Simulation summary

CoAg$_{2}$Al$_{5}$ [P$\bar{3}$m1, trigonal] was studied in MS2, where its net spin moment equals 0.13 μB/atom.
Within DFT (PBEsol), CrMnPGe [Cm, monoclinic] (remark: doubtful) is found to have a net spin moment of 0.00 μB/atom.
Ag$_{2}$NiGe$_{2}$O$_{6}$ [Fdd2, orthorhombic] was studied in r2SCAN meta-GGA, where its net spin moment equals 0.18 μB/atom.
Within PBE+U, Ba$_{2}$Sr$_{2}$Mn$_{3}$F$_{14}$ [P$\bar{6}$2m, hexagonal] is found to have a net spin moment of 0.24 μB/atom.
Within PBE+U, CsVWO$_{6}$ [Imma, orthorhombic] is found to have a net spin moment of 0.00 μB/atom.
Within DFT (PBE), AgCo [R$\bar{3}$m, rhombohedral] is found to have a net spin moment of 0.85 μB/atom.
MnGaAl3O7 [Cmme] was studied in PBE+U, where its net spin moment equals 0.42 μB/atom.
L21 MnRu$_{2}$Si ((001) biaxial strain, ε$_{∥}$ = +3%, ε$_{⊥}$ = 0) was studied in DFT (PBEsol), where its net spin moment equals 0.75 μB/atom.
Within DFT-LDA, ordered MnSe$_{0.5}$Te$_{0.5}$ [P$\bar{6}$m2, hexagonal] (under biaxial strain of +0.5% in the (11$\bar{2}$0) plane) is found to have a net spin moment of 0.00 μB/atom.
Ta$_{2}$CrC$_{2}$ [R$\bar{3}$m, rhombohedral] was studied in DFT-LDA, where its net spin moment equals 0.26 μB/atom.
Within LAK, Fe$_{5}$Ni$_{3}$ [Cmmm, orthorhombic] is found to have a net spin moment of 2.07 μB/atom. Experimentally, Fe0.625Ni0.375 (alloy) has a saturation moment per atom of 1.914 μB (2 K, mean moment, mainly fcc).
AgMnRhF$_{6}$ [P4$_{2}$nm, tetragonal] was studied in r2SCAN meta-GGA, where its net spin moment equals 0.00 μB/atom.